Simulation summary

Crystal; Symmetry; System; Functional; Minimum optical phonon frequency ω_min at the Γ point (imaginary modes negative) [cm^-1]
InGeSbSe4; R3m; [11-20]–[0001] shear strain: +4.5%; rVV10; 32.80